Computed values

At the r2SCAN ΔSCF on r2SCAN+rVV10 geometries level, a surface Zr atom (bonded to 6 O, and to N of the adsorbate; 1.5 Å below the adsorbate-free surface's top heavy atom; one of 2 alike) beside intact adsorbed ZrCp(NMe2)3 on ZrO2(-111) (monoclinic, hydroxylated, bridging OH at 4.5 nm⁻²) (adsorbed at a surface density of 0.75 × 10¹⁴ per cm²) (remark: its lab check passed, but had no case like this; partly dissociated, with a bond stretched by over 18%; its calibration, in a metal, may not carry over; a bond of the surface opens; less sure for a transition metal in a compound) shows a core-level Zr 3d5/2 binding energy (from the vacuum level of the adsorbate-free surface, calibrated to one measured line) of 186.06 eV.